Calculated properties

Q: What does rev-vdW-DF2 give for Ni(CH2CHCH2)Cp adsorbed on Al/Ni-terminated NiAl(110) precovered with 4.3 C2H5 per nm² (lateral cell area: 0.94 nm²)?
A: The longest nickel-carbon bond length in the adsorbate is 2.16 angstrom and the longest C–C bond in the adsorbed species is 1.45 angstrom.

Task: estimate the rev-vdW-DF2 result for Ni(CH2CHCH2)Cp adsorbed on Si-terminated NiSi2(111) precovered with 5.2 CH2CHCH2 per nm² (1.15 nm² cell) (remark: the search may have missed a lower arrangement of the layer).
Answer: longest nickel-carbon bond length in the adsorbate 2.15 angstrom and longest C–C bond in the adsorbed species 1.45 angstrom